Calculated properties

Compound & Symmetry & Case & Functional & Remark & Result & experimental value \\
\hline
SnSiO$_4$ & Pmn2$_1$, No. 31 & (100)-oriented surface, 8.9 Å film & PBEsol & - & E$_{vac}$ − E$_{VBM}$ 6.41 eV & - \\
NbMoN$_2$ & P-6m2, No. 187 & - & SevenNet-l3i5 (machine-learned potential) & - & G$_{Hill}$ 84.11 GPa; Hill Young's modulus E$_H$ 232.1 GPa; C$_{11}$ 392.0 GPa; C$_{12}$ 281.0 GPa; C$_{13}$ 242.6 GPa; C$_{33}$ 605.2 GPa & - \\
zinc-blende InP & F-43m, No. 216 & (110)-oriented surface, 8.4 Å film & HSE06@PBE & - & calculated band gap 1.79 eV & bulk InP (F-43m): band gap = 1.35 eV (300 K) \\
rhombohedral Sb2SSeTe & R3m, #160 & - & r2SCAN+D4 & - & directional harmonic mean hole mass ⟨1/m$_h$*⟩⁻¹ 0.596 m_e & - \\
ScInGa4Al6N12 & P1 & - & LDA & - & cell volume per atom 11.2 Å³ per atom & - \\
Se & P3$_1$21, No. 152 & neutral Se$_\text{i}$ defect, 27-atom cell, from the pure elements & PBE+D3(BJ) & doubtful: it includes the strain energy of another functional's geometry & E$_f$ 2.10 eV & - \\
wolframite-type ScTaO4 & P2/c & (001) surface, 10.3 Å film & RPBE & doubtful: it includes the strain energy of another functional's geometry & surface energy γ 1.10 J m⁻² & - \\
Hf3Zr3N6SO2 & Cm & - & PBEsol & - & directional harmonic mean hole mass ⟨1/m$_h$*⟩⁻¹ 0.652 m_e; enthalpy of mixing ΔH$_{mix}$ from the Cm end members HfZrN$_2$O and HfZrN$_2$S 60.41 meV atom⁻¹ & - \\
Ga5PAs2Sb2 & R3m & (11-20) surface, 6.2 Å film & PBE & - & E$_{vac}$ − E$_{VBM}$ 4.86 eV & - \\
In$_2$SeS & R3m, No. 160 & two-dimensional crystal, 3 layers & rVV10 & - & cleavage energy 0.33 J m⁻² & - \\
RhCo$_2$Ni & Pmm2, No. 25 & - & PBE & - & lattice parameter a 2.597 angstrom; lattice parameter b 4.122 angstrom; lattice parameter c 4.447 angstrom; density ρ 9.747 g/cm^3; average distance from each atom to its closest neighbor 2.530 angstrom; avg. distance from Co to its 12 NNs 2.561 angstrom & - \\
Pt$_3$Au & Pm-3m, No. 221 & (111)-oriented surface, 4.6 Å film & PBEsol & - & vacuum work function 5.87 eV & - \\
α-Ti$_3$O$_5$ & - & (001)-oriented surface, 14.9 Å film & PBEsol & - & surface energy γ 1.11 J m⁻² & - \\
Bi$_4$SeS$_5$ & Pm, No. 6 & two-dimensional crystal, 3 layers & PBE+D3(BJ) & - & average distance from each atom to its closest neighbor 2.785 angstrom; z$_{max}$ − z$_{min}$ of the atomic positions 25.25 angstrom; mean interlayer distance 9.243 angstrom & - \\
CdHgZn$_3$S$_5$ & R3m, No. 160 & - & PET-OMat-S (machine-learned potential) & - & bulk modulus 60 GPa & - \\
zinc-blende GaP & F-43m, No. 216 & - & PBE & - & lattice parameter a 5.510 angstrom; density ρ 3.998 g/cm^3; average distance from each atom to its closest neighbor 2.386 angstrom; shortest interatomic distance 2.386 angstrom & a = 5.44 Å (zincblende, 298 K), density = 4.15 g/cm³ (zinc blende, from X-ray data) \\
Ge$_4$SOSeTe & Pm, No. 6 & - & rVV10 & - & enthalpy of formation -0.42 eV/atom & - \\
Rb3Bi & P63/mmc & neutral Rb vacancy (11-fold site), 24-atom cell, Rb-rich & SevenNet-0 (machine-learned potential) & - & E$_f$ 0.38 eV & - \\
SnPbZrTiO$_6$ & Pmm2, No. 25 & - & LDA+U & - & m$_e$* 0.30 m_e & - \\
CuGaAl & F-43m, No. 216 & neutral v$_\text{Cu}$ defect, 24-atom cell & PBE+D3 & - & density of states within about 0.4 eV of the Fermi energy 0.308 states/eV per atom & - \\
PtCrSb2 & P-3m1 & (10-10) surface, 10.7 Å film & PBEsol & - & surface energy γ 0.84 J m⁻² & - \\
Ta2NbC3 & I4/mmm & (001) surface, 6.7 Å film & PBE & - & surface energy γ 1.48 J m⁻² & - \\
L12 AuAg$_3$ & Pm-3m, No. 221 & (111)-oriented surface, 7.2 Å film & WC & doubtful: it includes the strain energy of another functional's geometry & surface energy γ 1.05 J m⁻² & - \\
GeSi$_3$C$_3$Sn & P3m1, No. 156 & neutral Ge$_\text{Si}$ defect (site 3 of 3), 32-atom cell, from the pure elements & PBEsol & doubtful: it includes the strain energy of another functional's geometry & E$_f$ 0.93 eV & - \\
m-HfO$_2$ & - & (010)-oriented surface, 10.3 Å film & HSE06@PBE & - & calculated band gap 3.23 eV & bulk HfO2 (monoclinic, P21/c): band gap = 6.0 eV (approximate) \\
K2Na3Cl5 & I4/mmm & (100) surface, 6.3 Å film & r2SCAN0+D4 & - & conduction band minimum below the vacuum level 0.89 eV & - \\
InGaS3 & R3c & (11-20) surface, 9.5 Å film & r2SCAN & - & surface energy γ 0.38 J m⁻² & - \\
HfTiW$_4$ & F-43m, No. 216 & - & AM05 & - & density of states within about 0.4 eV of the Fermi energy 0.488 states/eV per atom & - \\
Ga$_{10}$AlInP$_{10}$As$_2$ & P1, No. 1 & Se$_\text{P}$ defect (site 9 of 10), 1 in 10 & PET-MAD-S 1.6 (machine-learned potential) & - & energy of substitution 0.57 eV & - \\
CdNiSb4 & P21/c & (001) surface, 9.9 Å film & PBE & - & surface energy γ 0.27 J m⁻² & - \\
Os$_3$RuP$_8$ & C2/m, No. 12 & - & PBEsol & - & calculated band gap 0.72 eV & - \\
Ta & Im-3m & (001) surface, 13.3 Å film & PBEsol & - & vacuum work function 3.88 eV & work function = 4.15 eV (single crystal, (001) face) \\